Computed values

FeMo6Nb8Ni (space group Fmmm) by PBEsol → density of electronic states g(E) within roughly 0.4 eV on either side of the Fermi level 0.786 states/eV per atom, ΔH_mix relative to Nb4Mo3Fe (Pmmm) and Nb4Mo3Ni (Pmmm) 2.317 meV atom⁻¹
Fe6Ge4Sc (space group R-3m), Sb substituting for Ge (10-fold site), 1/16 substitution by r²SCAN (remark: not the ground state) → density of electronic states g(E) within roughly 0.4 eV on either side of the Fermi level 0.506 states/eV per atom, spin polarization P close to the Fermi level -25.67 %, total spin moment per cell 62.84 μ_B, maximum local spin moment 2.800 μ_B
Ir2Y (space group P6_3/mmc), Ta substituting for Y, with 25% tantalum by LDA → density of electronic states g(E) within roughly 0.4 eV on either side of the Fermi level 0.681 states/eV per atom
Al2CuSc3 (space group P4/mmm) by HSE06 → density of electronic states g(E) within roughly 0.4 eV on either side of the Fermi level 0.442 states/eV per atom, Hill-averaged shear modulus GH 52.59 GPa, aggregate Young's modulus Y (VRH) 130.5 GPa, C11 134.0 GPa, C12 47.58 GPa, C13 69.90 GPa
Co2NiSi5Ti (space group P3m1), Mn substituting for Ti, 1/4 substitution by PBEsol → density of electronic states g(E) within roughly 0.4 eV on either side of the Fermi level 0.378 states/eV per atom, spin polarization P close to the Fermi level 1.20 %, total spin moment per cell 1.108 μ_B, maximum local spin moment 1.511 μ_B
AgRh2Sr6 (space group P-31m) by WC → density of electronic states g(E) within roughly 0.4 eV on either side of the Fermi level 0.576 states/eV per atom
Y2CrCo2Al (space group C2/m) by PBEsol+SOC → density of electronic states g(E) within roughly 0.4 eV on either side of the Fermi level 1.178 states/eV per atom, maximum local spin moment 1.962 μ_B, largest magnitude of the atomic orbital moment μL 0.009 μ_B
ordered Zr0.5Ti0.5N (space group I4_1/amd) by HSE03 → density of electronic states g(E) within roughly 0.4 eV on either side of the Fermi level 0.370 states/eV per atom
CrCu4FeSe8Si2 (space group Amm2) by PBEsol → density of electronic states g(E) within roughly 0.4 eV on either side of the Fermi level 0.347 states/eV per atom, spin polarization P close to the Fermi level 10.51 %, maximum local spin moment 3.488 μ_B, ΔH_mix relative to Cu2FeSiSe4 (I-42m) and Cu2CrSiSe4 (I-42m) 1.118 meV atom⁻¹
La3Ni7Pd2 (space group C2/m) by r²SCAN+rVV10 → density of electronic states g(E) within roughly 0.4 eV on either side of the Fermi level 0.740 states/eV per atom
Hf6In2Pd (space group P-62m) by PBEsol → density of electronic states g(E) within roughly 0.4 eV on either side of the Fermi level 0.955 states/eV per atom
AlCu2Se2Te (space group Cmc2_1) by r²SCAN+D3(BJ) → density of electronic states g(E) within roughly 0.4 eV on either side of the Fermi level 0.527 states/eV per atom
ScSb (space group P63/mmc), neutral Sc-on-Sb antisite (site 2 of 2), 32-atom cell by HSE12s → density of electronic states g(E) within roughly 0.4 eV on either side of the Fermi level 0.338 states/eV per atom
CaCuMg (space group Pbcm) by HSE06 → density of electronic states g(E) within roughly 0.4 eV on either side of the Fermi level 0.439 states/eV per atom
6R-TaSe2 (space group R3m), Ca substituting for Ta (site 2 of 2), 1 in 8 by rVV10 → density of electronic states g(E) within roughly 0.4 eV on either side of the Fermi level 0.495 states/eV per atom
Al3BN2P2 (space group P3m1), neutral B-on-Al antisite defect (site 2 of 3), 32-atom supercell by r²SCAN → density of electronic states g(E) within roughly 0.4 eV on either side of the Fermi level 0.069 states/eV per atom